Simulation summary

W2PtPd3 [Pmm2], in the Nb2PtPd3 lattice; GGA-PBEsol; electrical resistivity at 300 K 23.3 uOhm cm
TaIrGe [P-6m2]; GGA-PBEsol; electrical resistivity at 300 K 19.6 uOhm cm
AgCuAl2 [R3m]; r²SCAN; electrical resistivity at 300 K 9.6 uOhm cm
HfNbC2 [R-3m], biaxially strained by +1% in the (11-20) plane; r²SCAN; electrical resistivity at 300 K 24.3 uOhm cm
Ta3Mo2 [R-3m]; GGA-PBEsol; electrical resistivity at 300 K 9.4 uOhm cm
LaRuIrB2 [I-4m2], in the LaRuCoB2 lattice; GGA-PBEsol; electrical resistivity at 300 K 21.9 uOhm cm
YRu2Ga3 [P6/mmm]; GGA-PBEsol; electrical resistivity at 300 K 52.9 uOhm cm
rock-salt TiN [Fm-3m], +1% biaxial strain in the (001) plane; r²SCAN; electrical resistivity at 300 K 18.4 uOhm cm [experiment: unstrained TiN (face-centred cubic, Fm-3m): resistivity = 25 μΩ cm (298 K)]
delafossite PdCoO2 [R-3m], at 10 GPa; r²SCAN; electrical resistivity at 300 K 3.7 uOhm cm [experiment: PdCoO2 (delafossite, R-3m) at ambient pressure: resistivity = 2 μΩ cm (in the basal plane, 298 K)]
Hf2TiN2 [R-3m], in the Hf2ZrN2 lattice; GGA-PBEsol; electrical resistivity at 300 K 97.9 uOhm cm
CaAuAl [P4/nmm]; GGA-PBEsol; electrical resistivity at 300 K 13.7 uOhm cm
HfCoCuAl [Pmm2]; GGA-PBEsol (remark: doubtful); electrical resistivity at 300 K 29.3 uOhm cm